Computed values

Pd2AuNiSn4 in P-3m1, No. 164; mBEEF; density of electronic states g(E) within roughly 0.2 eV on either side of the Fermi level: 0.432 states/eV per atom
HfRh in P4/mmm, No. 123, on the lattice of TiRh; r²SCAN; density of electronic states g(E) within roughly 0.2 eV on either side of the Fermi level: 0.778 states/eV per atom; mean carrier speed at the Fermi energy: 5.453 10⁵ m/s; shear modulus (VRH average): 68.98 GPa; VRH-averaged elastic modulus E: 193.9 GPa; C11: 418.0 GPa; C12: 266.1 GPa
Sr2ZrNbO6 in C2/m, No. 12; HSE (remark: doubtful: a missing or small moment may come from starting with too little spin, or none); density of electronic states g(E) within roughly 0.2 eV on either side of the Fermi level: 0.210 states/eV per atom
Nb3Sb2 in R-3m, No. 166, at 1 GPa; GGA-PBEsol; density of electronic states g(E) within roughly 0.2 eV on either side of the Fermi level: 0.699 states/eV per atom
InMoIr2 in P4/mmm, No. 123, on the lattice of MgMoIr2; GGA-PBEsol; density of electronic states g(E) within roughly 0.2 eV on either side of the Fermi level: 0.443 states/eV per atom; mean carrier speed at the Fermi energy: 6.594 10⁵ m/s
Au6InSn in P-6m2, No. 187; DFT-LDA; density of electronic states g(E) within roughly 0.2 eV on either side of the Fermi level: 0.336 states/eV per atom
FePt2Ni in P4/mmm, No. 123, +0.75% biaxial strain in the (001) plane; WC; density of electronic states g(E) within roughly 0.2 eV on either side of the Fermi level: 0.839 states/eV per atom; mean carrier speed at the Fermi energy: 3.325 10⁵ m/s; spin polarization near the Fermi level: -57.22 %; maximum spin magnetic moment on a single atom: 3.226 μB
SnAl2GeP4 in Fmm2, No. 42; WC; density of electronic states g(E) within roughly 0.2 eV on either side of the Fermi level: 0.176 states/eV per atom
InGaCuO4 in R3m, No. 160; GGA-PBEsol; density of electronic states g(E) within roughly 0.2 eV on either side of the Fermi level: 0.382 states/eV per atom; spin polarization near the Fermi level: -92.93 %; maximum spin magnetic moment on a single atom: 0.627 μB
Ti3Hf3C4 in P3m1, No. 156, on the lattice of Ti3V3C4; optPBE-vdW; density of electronic states g(E) within roughly 0.2 eV on either side of the Fermi level: 0.298 states/eV per atom
InGeBi in Cm, No. 8; TM; density of electronic states g(E) within roughly 0.2 eV on either side of the Fermi level: 0.453 states/eV per atom
Y2AlCo3 in R-3m, No. 166, on the lattice of Y2FeCo3; N12; density of electronic states g(E) within roughly 0.2 eV on either side of the Fermi level: 0.955 states/eV per atom
TaNi7 in P-6m2, No. 187; DFT-LDA; density of electronic states g(E) within roughly 0.2 eV on either side of the Fermi level: 1.306 states/eV per atom
ScMoFe in Imma, No. 74; optPBE-vdW; density of electronic states g(E) within roughly 0.2 eV on either side of the Fermi level: 0.861 states/eV per atom; spin polarization near the Fermi level: -13.37 %; maximum spin magnetic moment on a single atom: 0.911 μB
Mn4FeNi3 in Pmmm, No. 47; r²SCAN; density of electronic states g(E) within roughly 0.2 eV on either side of the Fermi level: 0.409 states/eV per atom; spin polarization near the Fermi level: 39.65 %; maximum spin magnetic moment on a single atom: 3.702 μB
NaUN4 in R-3m; GGA-PBEsol; density of electronic states g(E) within roughly 0.2 eV on either side of the Fermi level: 0.702 states/eV per atom
Pd3Co3Ni in Fmm2, No. 42, on the lattice of Fe3Co3Ni; GGA-PBEsol; density of electronic states g(E) within roughly 0.2 eV on either side of the Fermi level: 1.139 states/eV per atom; spin polarization near the Fermi level: -56.52 %; maximum spin magnetic moment on a single atom: 1.835 μB
cubic BaNbO3, at 2 GPa; WC; density of electronic states g(E) within roughly 0.2 eV on either side of the Fermi level: 0.247 states/eV per atom
Sc3Pd4Zn2 in C2/m, No. 12; r2SCAN+rVV10; density of electronic states g(E) within roughly 0.2 eV on either side of the Fermi level: 0.463 states/eV per atom
Ti2InAl in P4/mmm, No. 123, +1.6% biaxial strain in the (100) plane, other dimensions held; r²SCAN; density of electronic states g(E) within roughly 0.2 eV on either side of the Fermi level: 0.758 states/eV per atom; mean carrier speed at the Fermi energy: 3.357 10⁵ m/s; strain energy per atom: 7.454 meV atom⁻¹; direction-averaged in-plane stress σ_ip (positive for tension): 4.050 GPa
Ga5NAs3Bi in R3m, No. 160; r²SCAN; density of electronic states g(E) within roughly 0.2 eV on either side of the Fermi level: 0.079 states/eV per atom
Cr in P63/mmc; r²SCAN; density of electronic states g(E) within roughly 0.2 eV on either side of the Fermi level: 1.346 states/eV per atom; mean carrier speed at the Fermi energy: 2.836 10⁵ m/s
MgCuSSe in R3m, No. 160; vdW-DF-cx; density of electronic states g(E) within roughly 0.2 eV on either side of the Fermi level: 0.628 states/eV per atom
SrCu2GeSb2 in P-3m1; r²SCAN; density of electronic states g(E) within roughly 0.2 eV on either side of the Fermi level: 0.100 states/eV per atom
IrRu5 in Cmmm, No. 65; GGA-PBEsol; density of electronic states g(E) within roughly 0.2 eV on either side of the Fermi level: 0.973 states/eV per atom
CeGa in R-3m, No. 166; OFR2; density of electronic states g(E) within roughly 0.2 eV on either side of the Fermi level: 1.146 states/eV per atom; mean carrier speed at the Fermi energy: 3.826 10⁵ m/s
Si5C2Ge3 in R3m, No. 160, +2.25% shear strain between [11-20] and [1-100]; r²SCAN; density of electronic states g(E) within roughly 0.2 eV on either side of the Fermi level: 0.110 states/eV per atom; strain energy per atom: 1.093 meV atom⁻¹; shear stress τ: 1.174 GPa
Nb2MoCu in P4/mmm, No. 123; OFR2; density of electronic states g(E) within roughly 0.2 eV on either side of the Fermi level: 0.819 states/eV per atom; mean carrier speed at the Fermi energy: 3.403 10⁵ m/s
Fe4Pt3Ni in Pmmm; r2SCAN+rVV10; density of electronic states g(E) within roughly 0.2 eV on either side of the Fermi level: 0.587 states/eV per atom; spin polarization near the Fermi level: -55.44 %; maximum spin magnetic moment on a single atom: 3.233 μB
MoCo2Ni in I4/mmm, No. 139; r²SCAN; density of electronic states g(E) within roughly 0.2 eV on either side of the Fermi level: 1.081 states/eV per atom; mean carrier speed at the Fermi energy: 2.400 10⁵ m/s
CuO2 (copper peroxide) in I4_1/amd, No. 141; DFT-LDA; density of electronic states g(E) within roughly 0.2 eV on either side of the Fermi level: 1.074 states/eV per atom; ΔE relative to Cmcm: 126.6 meV atom⁻¹
Sr2Rh4NiP3 in P-4m2, +1% biaxial strain in the (100) plane; GGA-PBEsol; density of electronic states g(E) within roughly 0.2 eV on either side of the Fermi level: 0.748 states/eV per atom; spin polarization near the Fermi level: -0.12 %; maximum spin magnetic moment on a single atom: 0.272 μB; strain energy per atom: 1.898 meV atom⁻¹; direction-averaged in-plane stress σ_ip (positive for tension): 1.850 GPa